| compound | case | method | remark | shortest Ta–Ta bond length [Å] | d_max(Ta–Ta) [Å] | minimum Ta–Cl bond distance to the adsorbed species [Å] | largest Ta(surface)–Cl(adsorbate) bond distance [Å] | surface–adsorbate Ta–W bond length [Å] |
|---|---|---|---|---|---|---|---|---|
| clean Ta(110) | surface Ta atom (bonded to 10 Ta, and to 2 Cl and W of the adsorbate; 0.2 Å above the adsorbate-free surface's top heavy atom) beside reacted WCl5 (split into ClW (on Ta) and 4 × Cl (on Ta)), surface coverage 0.81 nm⁻² | r2SCAN+rVV10 | other products may be lower | 2.91 | 3.45 | 2.60 | 2.64 | 2.72 |